Simulation summary

According to r2SCAN meta-GGA, interstitial H (charge 0; as H on metal; nearest metals Zn at 1.7 Å, Zn at 1.8 Å, Zn at 2.9 Å, In at 3.1 Å and Zn at 3.2 Å) in a-InZnO (In:Zn = 1:2) (remark: not checked against measurements; a learned potential made the glass; this form is never the stable one in HSE06) has a standard deviation of the complete electron paramagnetic resonance line shape from hyperfine coupling to indium, gallium and hydrogen nuclei of 13.3 mT, a residual In, Ga and H hyperfine-induced ESR width without the dominant nucleus (SD of the full spectrum about its centre) of 9.7 mT and a participation ratio P of the spin distribution (~160-atom cell, whole cell = 1) of 0.062.
According to LAK on r²SCAN geometries, an O vacancy holding one H (charge 0; as H on metal; the missing O was bonded to 3 Ga; nearest metals Ga at 1.6 Å, Ga at 2.1 Å, Ga at 2.1 Å, Zn at 3.4 Å and Ga at 3.5 Å) in a-GaZnO (Ga:Zn = 2:1) (remark: not checked against measurements; a learned potential made the glass; this form is never the stable one in HSE06) has a standard deviation of the complete electron paramagnetic resonance line shape from hyperfine coupling to indium, gallium and hydrogen nuclei of 67.8 mT, a residual In, Ga and H hyperfine-induced ESR width without the dominant nucleus (SD of the full spectrum about its centre) of 52.1 mT and a participation ratio P of the spin distribution (~170-atom cell, whole cell = 1) of 0.055.
According to LAK on r²SCAN geometries, an O vacancy holding one H (charge 0; as H on metal; the missing O was bonded to 1 In and 2 Zn; nearest metals Zn at 1.8 Å, In at 2.2 Å, Zn at 2.5 Å, Zn at 2.8 Å and Zn at 3.0 Å) in a-InGaZnO (In:Ga:Zn = 1:3:6) (remark: not checked against measurements; a learned potential made the glass; it may ionize in a larger cell; this form is never the stable one in HSE06) has a standard deviation of the complete electron paramagnetic resonance line shape from hyperfine coupling to indium, gallium and hydrogen nuclei of 15.2 mT, a residual In, Ga and H hyperfine-induced ESR width without the dominant nucleus (SD of the full spectrum about its centre) of 12.2 mT and a participation ratio P of the spin distribution (~150-atom cell, whole cell = 1) of 0.068.
According to LAK on r²SCAN geometries, an O vacancy holding one H (charge 0; as H on metal; the missing O was bonded to 1 In, 1 Ga and 1 Zn; nearest metals Ga at 2.0 Å, In at 2.0 Å, Zn at 2.1 Å, Zn at 2.8 Å and Ga at 3.0 Å) in amorphous InGaZnO4 (cooled at 3 K/ps) (remark: not checked against measurements; a learned potential made the glass; it may ionize in a larger cell; this form is never the stable one in HSE06) has a standard deviation of the complete electron paramagnetic resonance line shape from hyperfine coupling to indium, gallium and hydrogen nuclei of 157.9 mT, a residual In, Ga and H hyperfine-induced ESR width without the dominant nucleus (SD of the full spectrum about its centre) of 70.0 mT and a participation ratio P of the spin distribution (~170-atom cell, whole cell = 1) of 0.051.
According to LAK on r²SCAN geometries, interstitial H (charge 0; as H on metal; nearest metals Zn at 1.8 Å, Zn at 1.8 Å, Zn at 2.4 Å, Zn at 3.0 Å and Zn at 3.1 Å) in a-InZnO (In:Zn = 1:3) (remark: not checked against measurements; a learned potential made the glass; the structure isn't a minimum in HSE06; this form is never the stable one in HSE06) has a standard deviation of the complete electron paramagnetic resonance line shape from hyperfine coupling to indium, gallium and hydrogen nuclei of 13.1 mT, a residual In, Ga and H hyperfine-induced ESR width without the dominant nucleus (SD of the full spectrum about its centre) of 5.3 mT and a participation ratio P of the spin distribution (~150-atom cell, whole cell = 1) of 0.058.
At the LAK on r²SCAN geometries level, an O vacancy (charge +1; the missing O was bonded to 3 Ga; nearest metals Ga at 1.9 Å, Ga at 2.4 Å, Ga at 3.0 Å, Ga at 3.2 Å and Ga at 3.7 Å) in amorphous Ga2O3 (a-Ga2O3) (remark: not checked against measurements; a learned potential made the glass; this form is never the stable one in HSE06) shows a standard deviation of the complete electron paramagnetic resonance line shape from hyperfine coupling to indium, gallium and hydrogen nuclei of 162.0 mT, a residual In, Ga and H hyperfine-induced ESR width without the dominant nucleus (SD of the full spectrum about its centre) of 3.9 mT and a participation ratio P of the spin distribution (~180-atom cell, whole cell = 1) of 0.019.
At the LAK on r²SCAN geometries level, an O vacancy (charge +1; the missing O was bonded to 4 Zn; nearest metals Zn at 1.9 Å, Zn at 1.9 Å, Zn at 2.0 Å, Zn at 2.1 Å and Zn at 3.5 Å) in a-InZnO (In:Zn = 1:5) (remark: not checked against measurements; a learned potential made the glass; it may ionize in a larger cell; this form is never the stable one in HSE06) shows a standard deviation of the complete electron paramagnetic resonance line shape from hyperfine coupling to indium, gallium and hydrogen nuclei of 6.5 mT, a residual In, Ga and H hyperfine-induced ESR width without the dominant nucleus (SD of the full spectrum about its centre) of 5.1 mT and a participation ratio P of the spin distribution (~150-atom cell, whole cell = 1) of 0.102.
At the r2SCAN meta-GGA level, an O vacancy holding one H (charge 0; as H on metal; the missing O was bonded to 1 Ga and 3 Zn; nearest metals Zn at 1.8 Å, Ga at 1.8 Å, Zn at 2.9 Å, Zn at 3.4 Å and Zn at 3.4 Å) in amorphous In-Ga-Zn oxide (In:Ga:Zn = 1:1:2) (remark: not checked against measurements; a learned potential made the glass; this form is never the stable one in HSE06) shows a standard deviation of the complete electron paramagnetic resonance line shape from hyperfine coupling to indium, gallium and hydrogen nuclei of 37.3 mT, a residual In, Ga and H hyperfine-induced ESR width without the dominant nucleus (SD of the full spectrum about its centre) of 7.1 mT and a participation ratio P of the spin distribution (~160-atom cell, whole cell = 1) of 0.047.
According to HSE06 on r²SCAN geometries, an O vacancy holding one H (charge 0; as H on metal; the missing O was bonded to 1 In, 1 Ga and 1 Zn; nearest metals In at 2.0 Å, Zn at 2.1 Å, Ga at 2.5 Å, Ga at 3.2 Å and Zn at 3.5 Å) in a-InGaZnO (In:Ga:Zn = 1:2:1) (remark: not checked against measurements; a learned potential made the glass; this form is never the stable one in HSE06) has a standard deviation of the complete electron paramagnetic resonance line shape from hyperfine coupling to indium, gallium and hydrogen nuclei of 150.1 mT, a residual In, Ga and H hyperfine-induced ESR width without the dominant nucleus (SD of the full spectrum about its centre) of 53.4 mT and a participation ratio P of the spin distribution (~170-atom cell, whole cell = 1) of 0.042.
At the HSE06 on r²SCAN geometries level, an O vacancy (charge +1; the missing O was bonded to 2 In and 2 Zn; nearest metals Zn at 1.8 Å, Zn at 1.9 Å, In at 2.2 Å, In at 2.6 Å and Ga at 3.3 Å) in a-InGaZnO (In:Ga:Zn = 2:1:2) (remark: not checked against measurements; a learned potential made the glass; it may ionize in a larger cell; this form is never the stable one in HSE06) shows a standard deviation of the complete electron paramagnetic resonance line shape from hyperfine coupling to indium, gallium and hydrogen nuclei of 32.0 mT, a residual In, Ga and H hyperfine-induced ESR width without the dominant nucleus (SD of the full spectrum about its centre) of 9.8 mT and a participation ratio P of the spin distribution (~160-atom cell, whole cell = 1) of 0.067.
At the HSE06 on r²SCAN geometries level, an O vacancy (charge +1; the missing O was bonded to 2 In, 1 Ga and 1 Zn; nearest metals Ga at 1.9 Å, In at 2.4 Å, In at 2.5 Å, Zn at 2.5 Å and In at 3.6 Å) in amorphous In-Ga-Zn oxide (In:Ga:Zn = 3:1:1) (remark: not checked against measurements; a learned potential made the glass; it may ionize in a larger cell; this form is never the stable one in HSE06) shows a standard deviation of the complete electron paramagnetic resonance line shape from hyperfine coupling to indium, gallium and hydrogen nuclei of 83.7 mT, a residual In, Ga and H hyperfine-induced ESR width without the dominant nucleus (SD of the full spectrum about its centre) of 55.7 mT and a participation ratio P of the spin distribution (~170-atom cell, whole cell = 1) of 0.060.
At the LAK on r²SCAN geometries level, an O vacancy (charge +1; the missing O was bonded to 1 Ga and 3 Zn; nearest metals Ga at 1.6 Å, Zn at 2.3 Å, Zn at 2.4 Å, Zn at 2.5 Å and Ga at 3.5 Å) in amorphous Ga-Zn oxide (Ga:Zn = 1:2) (remark: not checked against measurements; a learned potential made the glass; this form is never the stable one in HSE06) shows a standard deviation of the complete electron paramagnetic resonance line shape from hyperfine coupling to indium, gallium and hydrogen nuclei of 75.7 mT, a residual In, Ga and H hyperfine-induced ESR width without the dominant nucleus (SD of the full spectrum about its centre) of 1.2 mT and a participation ratio P of the spin distribution (~160-atom cell, whole cell = 1) of 0.043.
At the LAK on r²SCAN geometries level, an O vacancy (charge +1; the missing O was bonded to 1 Ga and 2 Zn; nearest metals Ga at 1.6 Å, Zn at 1.6 Å, Zn at 2.5 Å, Ga at 3.3 Å and Ga at 3.3 Å) in a-GaZnO (Ga:Zn = 1:1) (remark: not checked against measurements; a learned potential made the glass; this form is never the stable one in HSE06) shows a standard deviation of the complete electron paramagnetic resonance line shape from hyperfine coupling to indium, gallium and hydrogen nuclei of 50.8 mT, a residual In, Ga and H hyperfine-induced ESR width without the dominant nucleus (SD of the full spectrum about its centre) of 2.6 mT and a participation ratio P of the spin distribution (~160-atom cell, whole cell = 1) of 0.047.
According to LAK on r²SCAN geometries, an O vacancy holding two H (charge +1; as two H on metals; the missing O was bonded to 2 In and 1 Ga; nearest metals Ga at 1.7 Å, In at 2.1 Å, Zn at 3.1 Å, In at 3.3 Å and Zn at 3.3 Å) in a-InGaZnO (In:Ga:Zn = 5:1:6) (remark: not checked against measurements; a learned potential made the glass; the structure isn't a minimum in HSE06; this form is never the stable one in HSE06) has a standard deviation of the complete electron paramagnetic resonance line shape from hyperfine coupling to indium, gallium and hydrogen nuclei of 18.5 mT, a residual In, Ga and H hyperfine-induced ESR width without the dominant nucleus (SD of the full spectrum about its centre) of 9.8 mT and a participation ratio P of the spin distribution (~160-atom cell, whole cell = 1) of 0.037.
At the HSE06 on r²SCAN geometries level, an O vacancy (charge +1; the missing O was bonded to 2 Ga and 1 Zn; nearest metals Ga at 1.7 Å, Ga at 1.7 Å, Zn at 2.6 Å, Ga at 3.3 Å and Zn at 3.5 Å) in a-InGaZnO (In:Ga:Zn = 1:3:2) (remark: not checked against measurements; a learned potential made the glass; this form is never the stable one in HSE06) shows a standard deviation of the complete electron paramagnetic resonance line shape from hyperfine coupling to indium, gallium and hydrogen nuclei of 84.0 mT, a residual In, Ga and H hyperfine-induced ESR width without the dominant nucleus (SD of the full spectrum about its centre) of 17.0 mT and a participation ratio P of the spin distribution (~170-atom cell, whole cell = 1) of 0.032.
According to HSE06 on r²SCAN geometries, an O vacancy (charge +1; the missing O was bonded to 2 Ga and 1 Zn; nearest metals Ga at 1.8 Å, Ga at 1.9 Å, Zn at 2.1 Å, Ga at 3.2 Å and In at 3.5 Å) in a-InGaZnO (In:Ga:Zn = 10:1:1) (remark: not checked against measurements; a learned potential made the glass; it may ionize in a larger cell; this form is never the stable one in HSE06) has a standard deviation of the complete electron paramagnetic resonance line shape from hyperfine coupling to indium, gallium and hydrogen nuclei of 44.7 mT, a residual In, Ga and H hyperfine-induced ESR width without the dominant nucleus (SD of the full spectrum about its centre) of 34.6 mT and a participation ratio P of the spin distribution (~180-atom cell, whole cell = 1) of 0.056.
According to r2SCAN meta-GGA, an O vacancy (charge +1; the missing O was bonded to 2 In and 2 Ga; nearest metals Ga at 1.8 Å, In at 2.5 Å, Ga at 2.6 Å, In at 2.8 Å and Ga at 3.4 Å) in a-InGaO (In:Ga = 2:1) (remark: not checked against measurements; a learned potential made the glass; it may ionize in a larger cell; this form is never the stable one in HSE06) has a standard deviation of the complete electron paramagnetic resonance line shape from hyperfine coupling to indium, gallium and hydrogen nuclei of 106.3 mT, a residual In, Ga and H hyperfine-induced ESR width without the dominant nucleus (SD of the full spectrum about its centre) of 28.6 mT and a participation ratio P of the spin distribution (~180-atom cell, whole cell = 1) of 0.029.
According to LAK on r²SCAN geometries, an O vacancy (charge +1) in a-InZnO (In:Zn = 2:1) (remark: not checked against measurements; a learned potential made the glass; such forms are almost never the stable ones; most sites may ionize in a larger cell; some sites aren't minima in HSE06) has a standard deviation of the full EPR spectrum due to In, Ga and H hyperfine coupling, averaged over 11 sites of 366.7 mT, a narrowest overall EPR linewidth (standard deviation) from In, Ga and H hyperfine interactions across 11 sites of 219.9 mT, a largest overall EPR linewidth (standard deviation) from In, Ga and H hyperfine interactions across 11 sites of 452.7 mT and a 1σ spread over 11 sites in the rms width of the full EPR spectrum due to In, Ga and H hyperfine splittings of 87.1 mT.
At the r2SCAN meta-GGA level, an O vacancy (charge +1; the missing O was bonded to 4 In; nearest metals In at 2.0 Å, In at 2.0 Å, In at 2.3 Å, In at 3.6 Å and In at 3.7 Å) in amorphous In-Ga-Zn oxide (In:Ga:Zn = 5:1:3) (remark: not checked against measurements; a learned potential made the glass; it may ionize in a larger cell; this form is never the stable one in HSE06) shows a standard deviation of the complete electron paramagnetic resonance line shape from hyperfine coupling to indium, gallium and hydrogen nuclei of 198.1 mT, a residual In, Ga and H hyperfine-induced ESR width without the dominant nucleus (SD of the full spectrum about its centre) of 130.5 mT and a participation ratio P of the spin distribution (~170-atom cell, whole cell = 1) of 0.096.
At the LAK on r²SCAN geometries level, interstitial H (charge 0; as H on metal; nearest metals In at 2.0 Å, In at 2.2 Å, Ga at 2.3 Å, In at 2.5 Å and In at 3.3 Å) in a-InGaZnO (In:Ga:Zn = 4:2:3) (remark: not checked against measurements; a learned potential made the glass; this form is never the stable one in HSE06) shows a standard deviation of the complete electron paramagnetic resonance line shape from hyperfine coupling to indium, gallium and hydrogen nuclei of 25.5 mT, a residual In, Ga and H hyperfine-induced ESR width without the dominant nucleus (SD of the full spectrum about its centre) of 19.0 mT and a participation ratio P of the spin distribution (~170-atom cell, whole cell = 1) of 0.034.
According to LAK on r²SCAN geometries, an O vacancy holding two H (charge +1; as two H on metals; the missing O was bonded to 2 In and 1 Zn; nearest metals Zn at 1.8 Å, In at 2.1 Å, In at 2.2 Å, In at 3.2 Å and In at 3.4 Å) in amorphous In-Zn oxide (In:Zn = 1:1) (remark: not checked against measurements; a learned potential made the glass; the structure isn't a minimum in HSE06; this form is never the stable one in HSE06) has a standard deviation of the complete electron paramagnetic resonance line shape from hyperfine coupling to indium, gallium and hydrogen nuclei of 14.1 mT, a residual In, Ga and H hyperfine-induced ESR width without the dominant nucleus (SD of the full spectrum about its centre) of 10.8 mT and a participation ratio P of the spin distribution (~160-atom cell, whole cell = 1) of 0.093.
According to LAK on r²SCAN geometries, an O vacancy (charge +1; the missing O was bonded to 2 In and 2 Zn; nearest metals Zn at 2.0 Å, In at 2.0 Å, In at 2.4 Å, Zn at 2.8 Å and In at 3.4 Å) in a-InGaZnO (In:Ga:Zn = 2:1:3) (remark: not checked against measurements; a learned potential made the glass; it may ionize in a larger cell; this form is never the stable one in HSE06) has a standard deviation of the complete electron paramagnetic resonance line shape from hyperfine coupling to indium, gallium and hydrogen nuclei of 444.7 mT, a residual In, Ga and H hyperfine-induced ESR width without the dominant nucleus (SD of the full spectrum about its centre) of 15.9 mT and a participation ratio P of the spin distribution (~160-atom cell, whole cell = 1) of 0.044.
At the r2SCAN meta-GGA level, an O vacancy (charge +1; the missing O was bonded to 1 In, 1 Ga and 2 Zn; nearest metals Ga at 1.8 Å, Zn at 2.0 Å, In at 2.5 Å, Zn at 2.6 Å and Ga at 3.2 Å) in a-InGaZnO (In:Ga:Zn = 1:1:4) (remark: not checked against measurements; a learned potential made the glass; this form is never the stable one in HSE06) shows a standard deviation of the complete electron paramagnetic resonance line shape from hyperfine coupling to indium, gallium and hydrogen nuclei of 59.1 mT, a residual In, Ga and H hyperfine-induced ESR width without the dominant nucleus (SD of the full spectrum about its centre) of 8.5 mT and a participation ratio P of the spin distribution (~160-atom cell, whole cell = 1) of 0.054.